Simulation summary

amorphous InGaZnO4, Zn atom (neighbours O at 1.97, 1.99, 2.06 and 2.19 Å; H at 1.68 Å; nearest metal Zn at 2.75 Å; 1.68 Å from the defect) at interstitial H (charge -1; as H on metal; nearest metals Zn at 1.7 Å, Zn at 1.8 Å, In at 2.2 Å, Zn at 2.5 Å and In at 3.2 Å) by HSE06 on r2SCAN geometries (remark: such values missed their lab check; a learned potential made the glass; usually not the lowest form at this charge) → ⁶⁷Zn NQCC (C_Q) 22.7 MHz, electric-field-gradient (EFG) asymmetry η 0.28